Simulation summary

Q: What does r2SCAN+SOC give for the (11-20) facet of barium lanthanum aluminum germanide (BaLaAl2Ge2) (space group P-3m1) (8.6 Å thin film)?
A: The electron work function is 3.58 eV.

Task: estimate the r²SCAN result for a neutral vacancy on the Ag sublattice in silver copper phosphide (AgCu5P) (space group P4/mmm) (28-atom simulation cell, with respect to the elemental phases).
Answer: formation energy E_f 1.32 eV

Task: estimate the PET-OMAD-S (machine-learned potential) result for a Hf dopant on a Ta site in tantalum vanadium silicide (TaV2Si6) (space group C222) (substitution level 1/4).
Answer: substitution energy 0.30 eV

Q: What does GGA-PBEsol give for the (110) facet of La4Sc intermetallic (space group I4/mmm) (5.1 Å thin film)?
A: The electronic density of states near the Fermi level (within about 0.2 eV) is 2.273 states/eV per atom.

Task: estimate the r2SCAN+rVV10 result for the (110) facet of cesium rubidium iron fluoride (Cs2RbFeF6) (space group Fm-3m) (9.7 Å thin film).
Answer: surface energy 0.44 J m-2

Task: estimate the GGA-PBEsol result for the (11-20) surface of Ga4AlAs3Sb2 (space group R3m) (4.1 Å film).
Answer: ionization potential (IP) 5.14 eV

Q: What does vdW-DF2 give for the (010) facet of Ag2GeS2Te (space group Imm2) (11.9 Å thin film)?
A: The electron affinity is 5.13 eV.

Q: What does PBEsol+DMFT give for VRuCoGa intermetallic (space group F-43m)?
A: The largest screened d-shell local moment in the paramagnetic phase is 0.611 μB, the largest instantaneous d-shell magnetic moment is 1.800 μB and the quasiparticle mass enhancement factor m*/mb is 1.745.

Q: What does r2SCAN-L give for Bi substituting for Nb (site 3 of 3) in BaNb7O9 (space group P4/mmm) (1 in 14) (remark: doubtful: it includes the strain energy of another functional's geometry)?
A: The substitution energy is 4.82 eV.

Q: What does GGA-PBEsol give for Bi substituting for As in Li4SrAs2 (space group R-3m) (1 in 14)?
A: The computed largest gap near EF is 0.750 eV and the computed E_LUMO − E_HOMO is 0.750 eV.

Q: What does r²SCAN give for CuAgHfP2 (space group Cm)?
A: The cell volume per atom is 17.2 Å3/atom.

Task: estimate the rev-vdW-DF2 result for Hf substituting for Nb (next to 3 S and 3 Se) in Li2Nb2Se3S (space group P3m1) (1 in 8).
Answer: computed largest gap near EF 0.512 eV and computed E_LUMO − E_HOMO 0.000 eV

Q: What does HSE give for the (010) facet of TaPt2Se3Te3 (space group Cm) (7.7 Å thin film)?
A: The ionization potential (IP) is 5.33 eV.

Q: What does LDA give for a Pb dopant on a Sc site in cubic scandium(III) fluoride (substitution level 1/8)?
A: The net spin magnetic moment per cell is 0.926 μB and the largest atomic spin magnetic moment is 0.613 μB.

Task: estimate the HSE result for a neutral As interstitial in InGa7P7As (space group Cm) (32-atom cell).
Answer: computed largest gap near EF 0.906 eV, computed E_LUMO − E_HOMO 0.444 eV, net spin magnetic moment per cell 1 μB and largest atomic spin magnetic moment 0.145 μB

Q: What does PET-OMAD-S (machine-learned potential) give for a Ga dopant on a Si site in a sheet of silicon monotelluride (SiTe) (substitution level 1/18)?
A: The substitution energy is -0.59 eV.